First-principles data

r²SCAN predicts that hexagonal YCu3Al2 (P6/mmm) has a c-axis resistivity scaling figure of merit (ρ0λ) of 10.73 10⁻¹⁶ Ω m². GGA-PBEsol gives tetragonal Sc2O (I4_1/amd) a c-axis resistivity scaling figure of merit (ρ0λ) of 15.84 10⁻¹⁶ Ω m². r²SCAN predicts that AgSc4Zr (P4/mmm) has a c-axis resistivity scaling figure of merit (ρ0λ) of 26.56 10⁻¹⁶ Ω m². GGA-PBEsol predicts that hexagonal YRh2Ga3 (P6/mmm) (remark: doubtful) has a c-axis resistivity scaling figure of merit (ρ0λ) of 8.554 10⁻¹⁶ Ω m². optB88-vdW predicts that hcp Zn (P63/mmc) has a c-axis resistivity scaling figure of merit (ρ0λ) of 6.621 10⁻¹⁶ Ω m². r²SCAN predicts that tetragonal BaMg2Au2 (I4/mmm) has a c-axis resistivity scaling figure of merit (ρ0λ) of 23.12 10⁻¹⁶ Ω m². r²SCAN predicts that BaAuZn3 (I4mm) has a c-axis resistivity scaling figure of merit (ρ0λ) of 24.68 10⁻¹⁶ Ω m². r²SCAN gives tetragonal CaAlIn (I4/mmm) a c-axis resistivity scaling figure of merit (ρ0λ) of 24.77 10⁻¹⁶ Ω m². r²SCAN gives cubic Y3InN (Pm-3m) (+2.25% biaxial strain in the (001) plane, other dimensions held) a c-axis resistivity scaling figure of merit (ρ0λ) of 24.47 10⁻¹⁶ Ω m², a total energy per atom referenced to zero strain of 15.20 meV per atom and an average of the two in-plane principal stresses (tension taken as positive) of 4.559 GPa. r²SCAN predicts that ZrPdAl (P63/mmc) has a c-axis resistivity scaling figure of merit (ρ0λ) of 9.847 10⁻¹⁶ Ω m². GGA-PBEsol gives rock-salt CdSe (-1% biaxial strain in the (001) plane) (remark: doubtful) a c-axis resistivity scaling figure of merit (ρ0λ) of 118.4 10⁻¹⁶ Ω m². r²SCAN gives trigonal LaYPd2Ga2 (P-3m1) a c-axis resistivity scaling figure of merit (ρ0λ) of 12.07 10⁻¹⁶ Ω m². GGA-PBEsol predicts that hexagonal ScNiGe (P6_3mc) has a c-axis resistivity scaling figure of merit (ρ0λ) of 6.391 10⁻¹⁶ Ω m². GGA-PBEsol predicts that trigonal Ta3W2Mo (P3m1) has a c-axis resistivity scaling figure of merit (ρ0λ) of 7.965 10⁻¹⁶ Ω m². r²SCAN gives tetragonal ZrTiAu (I4mm) (on the lattice of ZrTiPd) a c-axis resistivity scaling figure of merit (ρ0λ) of 24.23 10⁻¹⁶ Ω m². r²SCAN gives rhombohedral LaNi2Si (R-3m) a c-axis resistivity scaling figure of merit (ρ0λ) of 26.48 10⁻¹⁶ Ω m². r²SCAN predicts that tetragonal MoGeAs (P4/nmm) (on the lattice of NbGeAs) has a c-axis resistivity scaling figure of merit (ρ0λ) of 17.90 10⁻¹⁶ Ω m². GGA-PBEsol predicts that Ba2NiCuAs2 (P-6m2) (remark: doubtful: two programs disagree under PBEsol) has a c-axis resistivity scaling figure of merit (ρ0λ) of 433.8 10⁻¹⁶ Ω m². GGA-PBEsol gives trigonal Au2AgSn2 (P-3m1) a c-axis resistivity scaling figure of merit (ρ0λ) of 10.51 10⁻¹⁶ Ω m². r²SCAN+rVV10 gives tetragonal V2In (I4/mmm) (+1.5% uniaxial strain along [001]) a c-axis resistivity scaling figure of merit (ρ0λ) of 53.01 10⁻¹⁶ Ω m², a total energy per atom referenced to zero strain of 1.854 meV per atom and a σ (uniaxial, tension positive) of 2.467 GPa. GGA-PBEsol gives hexagonal CuHfSn (P6_3mc) a c-axis resistivity scaling figure of merit (ρ0λ) of 11.90 10⁻¹⁶ Ω m². r²SCAN gives hexagonal CdGa (P-6m2) (on the lattice of MgGa) a c-axis resistivity scaling figure of merit (ρ0λ) of 6.577 10⁻¹⁶ Ω m². BEEF-vdW predicts that hcp Sn has a c-axis resistivity scaling figure of merit (ρ0λ) of 6.674 10⁻¹⁶ Ω m². GGA-PBEsol predicts that tetragonal MgTiZr2C (P4/mmm) (on the lattice of MgScZr2C) has a c-axis resistivity scaling figure of merit (ρ0λ) of 14.21 10⁻¹⁶ Ω m².